crystal, system, method, remark, result
C substituting for O near the a-Al₂O₃/a-In₃GaZn₂O₈ interface, "a-Al₂O₃ side of interface 1, d = 0.3 Å", HISS, one site in one model; a metastable level in HSE06; the same calculation in HSE06 missed its lab check, transition level above valence band of amorphous In3GaZn2O8 (-1/-2) 2.58 eV
In substituting for Hf near the a-HfO₂/a-In₃GaZn₂O₈ interface, "a-HfO₂ side, 0.7 Å from interface 2, site with 8 O nearest neighbors", r²SCAN, one site in one model; a metastable level in HSE06; the glass itself may hold the carrier; includes a wider rearrangement of the stack; involves a charge at which the stack's own anions bond to each other; the same calculation in HSE06 missed its lab check, transition level above valence band of amorphous In3GaZn2O8 (+1/0) 0.02 eV